Simulation summary

compound & space group & method & result \\
\hline
Ga7Ba12O & R-3, no. 148 & r²SCAN & formation energy from the elements -0.55 eV per atom \\
Zn2AuZr3 & P4/mmm, no. 123 & r²SCAN & interband imaginary permittivity ε″ at 0.5 eV 51; interband imaginary permittivity ε″ at 0.75 eV 47; interband imaginary permittivity ε″ at 1 eV 34; interband imaginary permittivity ε″ at 1.25 eV 31; interband imaginary permittivity ε″ at 1.5 eV 23; interband imaginary permittivity ε″ at 2 eV 23 \\
Sc2Cu2Al & P4/mbm & r²SCAN & interband imaginary permittivity ε″ at 3 eV 9.0; interband imaginary permittivity ε″ at 5 eV 7.9 \\
Heusler LuCu2In & Fm-3m & r²SCAN & DOS at the Fermi level 0.33 per eV per atom \\